Computed values

ZrVP in Pnma
functional: PBEsol
electronic DOS in a window of about ±0.4 eV centered on the Fermi energy: 0.500 states/eV per atom

SnGe2SiO8 in C2/m, neutral O vacancy (next to 2 Ge and 1 Sn), 36-atom cell, from the pure elements
functional: LDA
formation enthalpy: 4.48 eV

BiSbSeTe2 in R3m, sheet, 1 layer
functional: HSE06
remark: doubtful
E$_{vac}$ − E$_{VBM}$: 5.35 eV

VTl$_{2}$CS in P$\bar{6}$m2
functional: PBEsol
remark: without LO-TO splitting
highest optical phonon frequency at Γ: 471 cm⁻¹